First-principles data

GGA-PBEsol gives a neutral missing Pt atom (4-fold site) in Ca2TiPt3Si4 (P-4m2) (supercell size: 30 atoms) a DOS within ~0.4 eV of EF of 0.508 states/eV per atom.
HSE06+D3 predicts that a sheet of YHBrI (P-3m1) (3 layers) has a cleaving energy of 0.17 J/m2.
GGA-PBEsol gives CuAu3Ag2Zn8 (Pm) a volume per atom of 15.7 Å³ per atom.
LDA gives a sheet of TiSn2S6 (R-3) (2 layers) (remark: doubtful: the cells may differ in a second way, such as a distortion that only some of them made, so their differences needn't come from the stated change) a cleaving energy of 0.13 J/m2.
GGA-PBEsol gives Zr substituting for La (site 2 of 3) in La5NS4 (C2/m) (1 out of 15) a unit cell dimension a of 6.812 Å, a b of 3.937 Å, a unit-cell parameter c of 16.96 Å, a mean dopant-site bond length (CN = 6) of 2.512 Å and a per-atom volume change ΔV/V0 of -2.141 %.
SCAN+rVV10 predicts that an ultrathin sheet of ScSe2 (P-1) (number of layers: 3) has a valence band maximum below the vacuum level of 6.29 eV.
r2SCAN+rVV10 gives the (1 0 0) face of CoPdP (P4/nmm) (d_slab = 3.6 Å) (remark: doubtful) a DOS within ~0.2 eV of EF of 0.668 states/eV per atom.
r²SCAN gives the (001) surface of cubic Zr2C (Fd-3m) (4.7 Å film) a valence band maximum below the vacuum level of 3.52 eV.
HSE12s gives the (010) surface of MgCd2S3 (Cmc21) (7.1 Å film) a valence band maximum below the vacuum level of 6.86 eV.
r2SCAN+SOC gives HfGaAl2 (I4/mmm) a DOS within ~0.4 eV of EF of 0.281 states/eV per atom.
r²SCAN gives Ag substituting for Ni in Ni2As (Fm-3m) (1 out of 16) a DOS within ~0.4 eV of EF of 0.778 states/eV per atom.
vdW-DF3-opt1 predicts that a slab cut parallel to the (100) plane of NbIr2Cu (thickness ≈ 8 Å, indexed as {110} in the underlying tetragonal cell) has a WF of 4.85 eV.